DFT results

Compound  Space group  Method  Volume [Å³/atom]
Lu2CTe  R-3m, #166  r2SCAN  21
Sr4As2O  P4/nmm, #129  r2SCAN  29